Calculated properties

compound  symmetry  case  theory  remark  result
4H-silicon carbide  #186  defect pair of interstitial C and the O interstitial, net spin 0 μB at charge +2 and 1 μB at charge +1  HISS  such barriers missed their lab check, and real ones can be far lower  non-radiative electron-capture barrier by Marcus theory, starting from charge state +2 1.83 eV; height of the crossing point above the initial-state minimum in the configuration coordinate diagram, hole capture at q = +1 0.36 eV; non-radiative hole-capture barrier by Marcus theory, starting from charge state +1 0.35 eV
monoclinic zirconia  #14  Pd atom occupying a Zr lattice site, net spin 1 μB at charge -1 and 0 μB at charge -2, in a metastable form at charge -1  DD-r2SCAN  the carrier changes its orbital on the way; the host also self-traps holes; such barriers missed their lab check, and real ones can be far lower  non-radiative hole-capture barrier by Marcus theory, starting from charge state -2 0.22 eV
rutile titanium dioxide  #136  Pt atom occupying a Ti lattice site, net spin 0 μB at charge 0 and 1 μB at charge -1  HSE06 hybrid DFT  depends on the cell's size; the host also self-traps holes; from an extrapolated curve; such barriers missed their lab check, and real ones can be far lower  non-radiative hole-capture barrier by Marcus theory, starting from charge state -1 1.67 eV
silicon  -  defect pair of Sn on a lattice site and Zn on a lattice site, net spin 0 μB at charge 0 and 1 μB at charge -1  HISS  such barriers missed their lab check, and real ones can be far lower  non-radiative electron-capture barrier by Marcus theory, starting from charge state 0 0.97 eV; non-radiative hole-capture barrier by Marcus theory, starting from charge state -1 0.33 eV
monoclinic hafnium oxide  #14  defect pair of the H interstitial and interstitial O, net spin 1 μB at charge 0 and 0 μB at charge -1  DD-r2SCAN  one charge is never the lowest (negative U); the host also self-traps holes; such barriers missed their lab check, and real ones can be far lower  non-radiative hole-capture barrier by Marcus theory, starting from charge state -1 0.03 eV
magnesium oxide  -  Tc atom occupying a Mg lattice site, net spin 2 μB at charge +1 and 1 μB at charge 0  HSE06 hybrid DFT  the carrier changes its orbital on the way; such barriers missed their lab check, and real ones can be far lower  non-radiative electron-capture barrier by Marcus theory, starting from charge state +1 0.32 eV; non-radiative hole-capture barrier by Marcus theory, starting from charge state 0 1.76 eV
theta-Al2O3  C2/m  vacancy of Al, on the Al site with 4 O neighbours at a mean 1.77 Å, net spin 2 μB at charge -1 and 1 μB at charge -2, in a metastable form at charge -2  DD-r2SCAN  such barriers missed their lab check, and real ones can be far lower  non-radiative electron-capture barrier by Marcus theory, starting from charge state -1 1.75 eV; non-radiative hole-capture barrier by Marcus theory, starting from charge state -2 0.70 eV
gallium arsenide  -  defect pair of a Si atom occupying an As lattice site and a Ga vacancy, net spin 0 μB at charge 0 and 1 μB at charge -1  HSE06 hybrid DFT  it has rearranged away from the named sites; the same atoms are lower as another defect; one charge is never the lowest (negative U); one vibration describes it poorly; from an extrapolated curve; such barriers missed their lab check, and real ones can be far lower  non-radiative electron-capture barrier by Marcus theory, starting from charge state 0 0.00 eV; non-radiative hole-capture barrier by Marcus theory, starting from charge state -1 0.00 eV
hexagonal La2O3  P-3m1  Sn on La's site, net spin 0 μB at charge +1 and 1 μB at charge 0, in a metastable form at charge 0  HSE06 hybrid DFT  one charge is never the lowest (negative U); the carrier changes its orbital on the way; one vibration describes it poorly; the host also self-traps holes; from an extrapolated curve; such barriers missed their lab check, and real ones can be far lower  non-radiative hole-capture barrier by Marcus theory, starting from charge state 0 0.22 eV
beta-gallium oxide  #12  defect pair of a Hf atom occupying a Ga lattice site and a Ga vacancy, on the Ga site with 4 O neighbours at a mean 1.84 Å and the Ga site with 4 O neighbours at a mean 1.84 Å, net spin 2 μB at charge +2 and 1 μB at charge +1  DD-r2SCAN  one charge is never the lowest (negative U); the pair isn't bound at some charges; the carrier changes its orbital on the way; one vibration describes it poorly; such barriers missed their lab check, and real ones can be far lower  non-radiative electron-capture barrier by Marcus theory, starting from charge state +2 0.23 eV
zinc-blende Si₀.₅Ge₀.₅  -  Ag atom occupying a Si lattice site, an ordered alloy, net spin 1 μB at charge 0 and 2 μB at charge -1  HSE06 hybrid DFT  the spin is unsure; other motions may carry the capture; such barriers missed their lab check, and real ones can be far lower  non-radiative hole-capture barrier by Marcus theory, starting from charge state -1 0.46 eV
cubic yttrium oxide  #206  Zr atom occupying an Y lattice site, on the Y site with 6 O neighbours at a mean 2.28 Å, net spin 1 μB at charge 0 and 0 μB at charge -1, in a metastable form at charge 0  r2SCAN meta-GGA  from an extrapolated curve; such barriers missed their lab check, and real ones can be far lower  non-radiative electron-capture barrier by Marcus theory, starting from charge state 0 0.17 eV
bixbyite In2O3  Ia-3  interstitial N, net spin 0 μB at charge +3 and 1 μB at charge +2  DD-r2SCAN  other motions may carry the capture; such barriers missed their lab check, and real ones can be far lower  non-radiative electron-capture barrier by Marcus theory, starting from charge state +3 0.09 eV
α-quartz silica  -  defect pair of a Mg atom occupying a Si lattice site and an O vacancy, net spin 0 μB at charge 0 and 1 μB at charge -1, in a metastable form at charge -1  HISS  other motions may carry the capture; one vibration describes it poorly; from an extrapolated curve; such barriers missed their lab check, and real ones can be far lower  non-radiative hole-capture barrier by Marcus theory, starting from charge state -1 0.46 eV